At the r2SCAN level, MnFe2Ga3 (space group C2/m) shows a maximum local moment m_max of 3.30 μB, a saturation magnetization of 0.00 T, an absolute DOS spin polarization at EF of 0.00 % and an energy gain of the FM state over the most stable alternative spin configuration of -77 meV per magnetic atom.